First-principles data

| formula | space group | functional | formation energy per atom [eV/atom] |
|---|---|---|---|
| rhombohedral barium hafnium oxide Ba2Hf7O16 | R-3, #148 | r2SCAN0 | -3.76 |
| Mg7Zn16BeS24 | Pm | r2SCANh | -1.21 |
| BaCoSi2 | Cmcm | r2SCAN meta-GGA | -0.21 |
| orthorhombic BiSbS3 | Pnma, #62 | r2SCAN+rVV10 | -0.38 |